DFT results

DFT-LDA gives the (110) surface plane of intermetallic ZrAg4 [I4/m] (13.9-Å-thick slab) a density of electronic states g(E) within roughly 0.2 eV on either side of the Fermi level of 0.439 states/eV per atom.

HISS gives the (100) surface plane of intermetallic LaTi2Ga4 [I4/mmm] (10.3-Å-thick slab) a density of electronic states g(E) within roughly 0.2 eV on either side of the Fermi level of 0.679 states/eV per atom.

r2SCAN+rVV10 predicts that Sn2ZnNiPt2La3 [Amm2] has a density of electronic states g(E) within roughly 0.2 eV on either side of the Fermi level of 0.598 states/eV per atom.

HSE06 hybrid DFT gives the (001) surface of Au8CuIn2 [Immm] (5.9 Å film) (remark: doubtful) a density of electronic states g(E) within roughly 0.2 eV on either side of the Fermi level of 0.227 states/eV per atom.

HSE06 hybrid DFT gives the (010) surface plane of intermetallic TaW2Mo4 [Cm] (4.7-Å-thick slab) a density of electronic states g(E) within roughly 0.2 eV on either side of the Fermi level of 0.692 states/eV per atom.

HSE06 hybrid DFT gives a (101) surface slab of intermetallic Mg4GaSn (~11 Å slab cut parallel to the {111} planes of the cubic parent structure) (remark: doubtful) a density of electronic states g(E) within roughly 0.2 eV on either side of the Fermi level of 0.423 states/eV per atom.

r2SCAN meta-GGA gives the (311) surface plane of intermetallic TaW [Fd-3m] (3.9-Å-thick slab) a density of electronic states g(E) within roughly 0.2 eV on either side of the Fermi level of 1.126 states/eV per atom.

HSE06 hybrid DFT gives the (110) surface plane of intermetallic Ba5Zn4Ga [P4/mmm] (8.5-Å-thick slab) (remark: doubtful) a density of electronic states g(E) within roughly 0.2 eV on either side of the Fermi level of 0.720 states/eV per atom.

HISS gives the (100) surface of W4Mn [I4/m] (3.4 Å film) a density of electronic states g(E) within roughly 0.2 eV on either side of the Fermi level of 0.624 states/eV per atom, a spin polarization around the Fermi energy of -29.03 % and a largest on-site spin moment of 4.267 μB.

DFT (PBEsol) predicts that the (010) surface plane of vanadium cobalt nickel silicide VCoNi2Si5 [Imm2] (5.7-Å-thick slab) has a density of electronic states g(E) within roughly 0.2 eV on either side of the Fermi level of 0.610 states/eV per atom.

HSE12s predicts that the lutetium iron silicide LuFe2Si2 [I4/mmm] has a density of electronic states g(E) within roughly 0.2 eV on either side of the Fermi level of 0.481 states/eV per atom.

r2SCAN meta-GGA gives the (001) surface plane of intermetallic Fe2Pt [I41/amd] (22.6-Å-thick slab) a density of electronic states g(E) within roughly 0.2 eV on either side of the Fermi level of 0.731 states/eV per atom, a spin polarization around the Fermi energy of -68.78 % and a largest on-site spin moment of 3.409 μB.

r2SCAN meta-GGA gives the (100) surface plane of intermetallic Mg7InSn2 [I4/mmm] (7.2-Å-thick slab) a density of electronic states g(E) within roughly 0.2 eV on either side of the Fermi level of 0.278 states/eV per atom.

vdW-DF predicts that the (001) surface plane of intermetallic Sc5TiIn6 [Immm] (13.3-Å-thick slab) has a density of electronic states g(E) within roughly 0.2 eV on either side of the Fermi level of 0.851 states/eV per atom, a spin polarization around the Fermi energy of 2.97 % and a largest on-site spin moment of 1.240 μB.

HSE06 hybrid DFT predicts that the (0001) surface of Sr2Ca2Zn3 [R-3m] (8.8 Å film) has a density of electronic states g(E) within roughly 0.2 eV on either side of the Fermi level of 0.624 states/eV per atom.

HSE06 hybrid DFT predicts that the (11-20) surface plane of stannous telluride [P63/mmc] (10.8-Å-thick slab) has a density of electronic states g(E) within roughly 0.2 eV on either side of the Fermi level of 0.127 states/eV per atom.

DFT (PBEsol) gives a (110) surface slab of intermetallic CaLaZnIn (~8 Å thick) a density of electronic states g(E) within roughly 0.2 eV on either side of the Fermi level of 0.631 states/eV per atom.

r2SCAN-L predicts that the scandium hafnium phosphide ScHfP2 [R-3m] has a density of electronic states g(E) within roughly 0.2 eV on either side of the Fermi level of 0.356 states/eV per atom and an average band velocity magnitude at E_F of 6.733 10⁵ m/s.

HSEsol gives a (11-20) surface slab of calcium lanthanum silver germanide Ca2LaAg2Ge2 (thickness: approx. 11 Å, indexing: ordered cell) a density of electronic states g(E) within roughly 0.2 eV on either side of the Fermi level of 0.378 states/eV per atom.

DFT (PBEsol) gives the (10-10) surface plane of intermetallic Zr3PdAu2Zn3 [P-62m] (6.4-Å-thick slab) a density of electronic states g(E) within roughly 0.2 eV on either side of the Fermi level of 1.003 states/eV per atom.

r2SCAN meta-GGA predicts that the (001) surface plane of intermetallic AgZn4 [Immm] (6.8-Å-thick slab) has a density of electronic states g(E) within roughly 0.2 eV on either side of the Fermi level of 0.329 states/eV per atom.

DFT (PBEsol) gives intermetallic CrCoPt2 [I4/mmm] (remark: not the ground state) a density of electronic states g(E) within roughly 0.2 eV on either side of the Fermi level of 1.147 states/eV per atom, an average band velocity magnitude at E_F of 2.616 10⁵ m/s, a spin polarization around the Fermi energy of 8.45 % and a largest on-site spin moment of 1.531 μB.

r2SCAN meta-GGA gives intermetallic Mo5Ir4Rh [P4/mmm] a density of electronic states g(E) within roughly 0.2 eV on either side of the Fermi level of 0.510 states/eV per atom.

HISS gives the (101) surface of ZrCd [P4/nmm] (8.7 Å film) a density of electronic states g(E) within roughly 0.2 eV on either side of the Fermi level of 0.681 states/eV per atom.

r2SCAN meta-GGA gives the (0001) surface plane of intermetallic Mg3Au2Ag2 [R-3m] (6.7-Å-thick slab) a density of electronic states g(E) within roughly 0.2 eV on either side of the Fermi level of 0.330 states/eV per atom.

HSE06 hybrid DFT predicts that Ti5MnRh4 [P4/mmm] has a density of electronic states g(E) within roughly 0.2 eV on either side of the Fermi level of 0.410 states/eV per atom.

r2SCAN meta-GGA predicts that the (10-10) surface plane of intermetallic Y6FeSn2 [P-62m] (7.0-Å-thick slab) has a density of electronic states g(E) within roughly 0.2 eV on either side of the Fermi level of 0.763 states/eV per atom, a spin polarization around the Fermi energy of 7.45 % and a largest on-site spin moment of 2.405 μB.

DFT (PBEsol) gives the (001) surface of AuCu [I41/amd] (12.0 Å film) (remark: doubtful) a density of electronic states g(E) within roughly 0.2 eV on either side of the Fermi level of 0.380 states/eV per atom.

HSE06 hybrid DFT gives the (110) surface plane of intermetallic SrCaAuAl [Amm2] (10.9-Å-thick slab) a density of electronic states g(E) within roughly 0.2 eV on either side of the Fermi level of 0.601 states/eV per atom.

BEEF-vdW gives Pt5PdZn4 [P4/mmm] a density of electronic states g(E) within roughly 0.2 eV on either side of the Fermi level of 0.404 states/eV per atom.

DFT (PBEsol) predicts that intermetallic Ta5Mo2 [I4/mmm] has a density of electronic states g(E) within roughly 0.2 eV on either side of the Fermi level of 0.989 states/eV per atom.

vdW-DF3-opt1 gives the hafnium zirconium carbide Hf3Zr2C5 [I4/mmm] a density of electronic states g(E) within roughly 0.2 eV on either side of the Fermi level of 0.140 states/eV per atom.